Compound, Symmetry, Case, Theory, Result
Li4MgTe3, R-3m, -, r2SCAN+rVV10, heat of formation -1.11 eV atom⁻¹
monoclinic Hg2BeTe3, Cc, "temperature: 900, bands: hse06, carriers: electrons, doping: 19", phonons at Γ and the response to a field (r2SCAN+rVV10), static dielectric constant used in AMSET 17.3; effective energy of the polar optical phonons 12 meV
tetragonal Mn3BeSi4, P4/mmm, -, PBEsol with the coupling to phonons, γ 11.71 mJ/(mol K²)
rhombohedral Ca3Al2Si2Te2, R-3m, -, HSE06 hybrid DFT, calculated band gap 0.29 eV
Be2Ge3O8, Pmn21, -, r2SCAN meta-GGA, bulk modulus B 236 GPa
cubic Mg2ZrIr, Fm-3m, -, r2SCAN meta-GGA, atomic volume 17.4 Å3/atom
rhombohedral BN, -, -, optB86b-vdW, net magnetization 0.00 μB/atom
CsHgGaSe3, C2/c, temperature: 300, r2SCAN+rVV10, "lattice thermal conductivity along the most conductive direction at 300 K (BTE, r2SCAN) 0.66 W/m·K; isotopically pure average lattice thermal conductivity at 300 K (r2SCAN, BTE) 0.54 W/m·K; four-phonon scattering fraction for heat-carrying modes at 300 K from the Boltzmann transport equation with r2SCAN 18.4 %; cutoff MFP giving half of the total lattice thermal conductivity at 300 K by the BTE with the r2SCAN meta-GGA 10.2 nm; κ_L along a at 300 K (BTE, r2SCAN) 0.66 W/m·K; lattice contribution to the thermal conductivity along b at 300 K (Boltzmann transport, r2SCAN meta-GGA) 0.66 W/m·K"
Sc2PdB3C3Bi, R3, -, r2SCAN meta-GGA, net magnetization 0.00 μB/atom
orthorhombic GaAlI4, Pna21, -, r2SCAN meta-GGA, heat of formation -0.65 eV atom⁻¹
tetragonal HgBeTe2(100) surface, I-42d, -, r2SCAN+rVV10, surface energy 0.51 J m⁻²
orthorhombic CuNb2HS4, Pmma, -, "r2SCAN with independent particles and HSE06's gap, at long wavelengths", IPA birefringence Δn(0) in the static limit 0.372; n(0) (IPA) 3.54